crystal, case, functional, remark, result
Co(0001) with an adatom, "reaction Co(CH3COO)2* → Co(CH3COO)2(g) at the added Co atom (originally bonded to 3 Co), surface area of 1.31 nm² per cell", RPBE//r2SCAN+rVV10, not checked against measurements; another spin state is close in energy, E_des of the etch product 1.41 eV
gaseous OsH⁻, "triplet, anion of: osmium monohydride", ωB97X-D3(BJ), a ground state's spin is unsure, Hirshfeld partial charge on osmium -0.83 e; Hirshfeld partial charge on hydrogen -0.17 e; spin population (Hirshfeld) of the osmium atom 2.02; spin population (Hirshfeld) of the hydrogen atom -0.02
"surface reaction CH₃C(CH₂)N_ads → CH₃C(CH)N_ads + H_ads on NiAl(110), Al/Ni termination", -, optB88-vdW//rev-vdW-DF2, not checked against measurements, "reaction energy relative to isolated adsorbed species, without coadsorbate interactions 0.24 eV"
"indium zinc oxide (amorphous, 2 In per 1 Zn)", "O vacancy (charge +1; the missing O was bonded to 3 In and 1 Zn; nearest metals In at 1.8 Å, In at 2.2 Å, Zn at 2.2 Å, In at 2.8 Å and In at 3.6 Å)", LAK on r2SCAN geometries, not checked against measurements; a learned potential made the glass; it may ionize in a larger cell; this form is never the stable one in HSE06, "standard deviation of the complete electron paramagnetic resonance line shape from hyperfine coupling to indium, gallium and hydrogen nuclei 390.6 mT; standard deviation of the complete electron paramagnetic resonance line shape from hyperfine coupling to all indium, gallium and hydrogen nuclei but the single largest contributor 36.2 mT; PR_spin (fraction of cell, ≈170 atoms) 0.055"